First-principles data

optPBE-vdW run on B2Al4N5As (P3m1) finished: mean density of states in a window of roughly ±0.4 eV centred on EF = 0.076 states/eV per atom